Calculations on V2Se5 [Pmmn] with vdW-DF-cx (remark: doubtful: the gap is so narrow that the bands may be inverted) yield a hole mass (harmonic mean over directions) of 0.765 m_e.